DFT results

Formula; Space group; System; Theory; Remark; Result
rutile TiO2; P4_2/mnm, #136; Cr_Ti, charge -1, spin 3/2, about D2h symmetry, nucleus: Ti with 6 O at 1.89 to 2.00 Å, 2.91 Å from the atom with the most spin, mean of 2 alike; r2SCAN on HSE06 geometries; -; spin-up minus spin-down electron count in the atom's Voronoi cell 0.014 electrons
alpha-quartz SiO2; P3_221, #154; Os_Si, charge -1, spin 3/2, about C2 symmetry, nucleus: O with 2 Si at 1.61 Å, 4.44 Å from the atom with the most spin, mean of 2 alike; r2SCAN on HSE06 geometries; -; "¹⁷O nuclear quadrupole coupling e²Qq/h -5.24 MHz; spin-up minus spin-down electron count in the atom's Voronoi cell 0.002 electrons"
amorphous form of Ga2O3; -; "Ga atom (with a share of the trapped electrons; neighbours O at 1.89, 1.95 and 2.00 Å; nearest metal Ga at 2.48 Å; 1.83 Å from the defect) at an O vacancy holding one H (charge -1; as H on metal; the missing O was bonded to 3 Ga; nearest metals Ga at 1.5 Å, Ga at 1.8 Å, Ga at 2.2 Å, Ga at 3.3 Å and Ga at 3.4 Å)"; HSE06 ΔSCF on r2SCAN geometries; "not checked against measurements; a learned potential made the glass; metals trap two of the electrons; without the cell's charged background, about 0.2 eV higher per unit of positive charge"; Ga 2p core-level shift (CLS) from the mean Ga binding energy in the pristine film -0.74 eV
alpha-Al2O3; R-3c, #167; C_O, total magnetic moment 1 μB for q = +5 and 0 μB for q = +4, metastable configuration at q = +4; DD-r2SCAN; "it has rearranged away from the named sites; one charge is never the lowest (negative U); the same atoms are lower as another defect; an unsure charge correction; such values missed their lab check"; "vertical emission energy for radiative electron capture at charge state +5 5.81 eV; vertical hole photoionization energy of the defect in charge state +5 4.34 eV"